The (001) surface of Ta2AlO6 in P42/mnm (4.5 Å film) was studied in DFT-r2SCAN (remark: doubtful: a missing or small moment may come from starting with too little spin, or none), where its workfunction equals 4.29 eV.
The (100) surface of Mn2Fe5Al in I4/mmm (7.7 Å film) was studied in DFT-HSE06 (remark: doubtful), where its workfunction equals 4.55 eV.
I substituting for Se (site 3 of 4) in a sheet of PtSSe (1 in 12) was studied in DFT-PBEsol (remark: doubtful), where its workfunction equals 4.56 eV.
Within rVV10, a 2D sheet of monoclinic SnTaS<sub>4</sub> in C2/m (number of layers: 3) (remark: doubtful) is found to have a workfunction of 5.83 eV.
the tetragonal BiU<sub>2</sub>N<sub>2</sub> (101) surface in I4/mmm (7.4 Å slab) was studied in DFT-PBEsol, where its workfunction equals 2.43 eV.
Within DFT-r2SCAN, a (110) surface slab of Al<sub>2</sub>NiPt (around 8 angstroms thick, outermost aluminum swapped out for iron) is found to have a workfunction of 4.68 eV.
Within DFT-r2SCAN, the cubic PtCaSi (001) surface in P2<sub>1</sub>3 (6.3 Å slab) is found to have a workfunction of 3.82 eV.
Within rev-vdW-DF2, the orthorhombic Zn<sub>5</sub>Ti<sub>2</sub>Si (100) surface in Pbam (13.7 Å slab) is found to have a workfunction of 3.55 eV.
Within vdW-DF3-opt2, the (110) surface of Y4PtIn3 in P4/mmm (12.5 Å film) is found to have a workfunction of 3.71 eV.
Within DFT-HSE06, the trigonal Cu<sub>2</sub>Ag<sub>7</sub> (10-10) surface in P-3m1 (9.8 Å slab) is found to have a workfunction of 4.15 eV.
The (110) surface of CoAg2Al2 in I4mm (14.6 Å film) was studied in optB88-vdW (remark: doubtful), where its workfunction equals 4.56 eV.
Within r2SCAN+SOC, the tetragonal IrRuBaGe<sub>2</sub> (100) surface in I-4m2 (12.8 Å slab) is found to have a workfunction of 3.73 eV.
Within r2SCAN+SOC, the tetragonal Zr<sub>2</sub>Hf<sub>3</sub>C<sub>2</sub>N<sub>3</sub> (110) surface in I4mm (4.6 Å slab) (remark: doubtful: the k-mesh, or the interpolation on it, may be too coarse) is found to have a workfunction of 2.64 eV.
Within rev-vdW-DF2, the trigonal AlTaSi (0001) surface in P3<sub>2</sub>12 (13.5 Å slab) is found to have a workfunction of 4.14 eV.
Within DFT-PBEsol, the tetragonal Au<sub>3</sub>Ni (110) surface in P4/mmm (10.2 Å slab) is found to have a workfunction of 5.27 eV.
Within r2SCAN-L, the tetragonal PdCo<sub>2</sub>Si<sub>2</sub> (100) surface in P4/mbm (13.2 Å slab) is found to have a workfunction of 4.78 eV.